Calculated properties

Crystal; Symmetry; Case; Method; Remark; Result
ZrTi2SiO8; Cmmm; -; PBEsol; -; B0 230 GPa
ZnNa4P2; R-3m, No. 166; -; SCAN; doubtful: it includes the strain energy of another functional's geometry; formation energy -0.5 eV per atom
KNaZn2P2; P-3m1; -; r²SCAN; -; formation energy -0.6 eV per atom
In2RhPd; P4/mmm, No. 123; -; HSE06; -; "DOS within ~0.2 eV of EF 0.366 states/eV per atom; mean carrier speed at the Fermi energy 6.467 10⁵ m/s"
TaSrP2O8; C2/m, No. 12; +2% biaxial strain in the (001) plane; PBEsol; -; "DOS within ~0.4 eV of EF 0.398 states/eV per atom; E_strain 2.899 meV atom⁻¹; mean in-plane stress σ∥ (positive = tensile) 1.756 GPa"
HfBaS3; R-3c, No. 167; -; PBEsol; doubtful; static dielectric constant κ 74
TaLiNa2S4; P-42m, No. 111; +1% uniaxial strain along [100]; r²SCAN; without LO-TO splitting; highest phonon wavenumber at q = 0 (without LO–TO splitting) 443 1/cm
HfY2MgO6; R-3, No. 148; -; LDA; -; average volume per atom 12 A^3/atom
Na3H2F; I4/mmm, No. 139; -; r²SCAN; -; static dielectric constant κ 7
Sn5C; I-4m2, No. 119; -; r²SCAN; -; calculated band gap 0.0 eV
FeIn2Si; P63/mmc; -; HSE06; doubtful: it relaxed to a cell whose proportions differ from the given one's by over 8%; average volume per atom 20 A^3/atom
RbTe; Pbam, No. 55; -; LDA; -; average volume per atom 35 A^3/atom
VMoSi; P4/nmm, No. 129; -; PBEsol; doubtful: the cell is unstable against strain in DFT; "c11 236.6 GPa; c12 292.0 GPa; c13 137.7 GPa; c33 414.4 GPa; c44 81.26 GPa"
Cs3RbLi2P2; Pm; -; r²SCAN; -; lowest zone-centre optic mode frequency (negative when imaginary) 37.05 1/cm
ZrTe2; Fd-3m, No. 227; on the lattice of TiTe2; PBEsol; without LO-TO splitting; highest phonon wavenumber at q = 0 (without LO–TO splitting) 229 1/cm
MgPb2S2Se; I4/mmm; -; r²SCAN; doubtful: two programs disagree under PBEsol; k at 589 nm 0.267
CoCr3; Pmmm, No. 47; -; PBEsol+SOC; -; DOS within ~0.2 eV of EF 1.147 states/eV per atom
Ge4PbC3; P3m1; -; GFN1-xTB (tight binding); -; lowest zone-centre optic mode frequency (negative when imaginary) 46.87 1/cm
AlGa5P4As2; Pmm2, No. 25; -; r²SCAN; -; calculated minimum direct energy gap 1.689 eV
D019 InSc3; -; -; HSE12s; -; calculated band gap 0.0 eV
L10 PtCr; -; -; PBEsol; -; average volume per atom 13 A^3/atom
Mo2YLaN6; Amm2, No. 38; -; HSEsol+SOC; -; calculated band gap 1.6 eV
CoSi; Immm, No. 71; on the lattice of RuSi; r²SCAN; -; "DOS within ~0.2 eV of EF 0.506 states/eV per atom; mean carrier speed at the Fermi energy 3.555 10⁵ m/s; spin polarization ratio near the Fermi energy -28.00 %; highest spin moment of any atom 0.726 μ_B"
Ba3SSe2; Immm, No. 71; -; r²SCAN; -; directionally averaged hole effective mass (harmonic mean) 0.565 m0
PbMgZn2Se2Te2; Cm; -; B1WC; -; calculated band gap 1.8 eV
CsClF2; R-3m; -; AFQMC; -; cohesive energy 2.703 eV per atom
Cd5MgS3Se3; P3m1, No. 156; -; PBEsol; -; elastic Debye temperature θD 204.6 K
MoRuNb; P3m1, No. 156; -; r²SCAN; -; "crystallographic density Dx 10.24 g/cm^3; average nearest-neighbour interatomic distance 2.704 Å; a-axis lattice constant 4.420 Å; c-axis length 2.780 Å; ⟨d⟩ from the Ru site to its 8 NNs 2.738 Å"
PtSn2NbS8; P2/m, No. 10; -; HSE06+D3(BJ); -; calculated band gap 0.0 eV
ZnPt2Rh; Cmmm, No. 65; -; PBEsol; -; B0 250 GPa
orthorhombic ZnSiN2; -; +3.6% shear strain between [001] and [100]; r²SCAN; without LO-TO splitting; highest phonon wavenumber at q = 0 (without LO–TO splitting) 947 1/cm
Zn2CaGe2; Fmmm, No. 69; -; PET-MAD-S 1.6 (machine-learned potential); -; highest zone-center phonon frequency of the computed cell 241.2 1/cm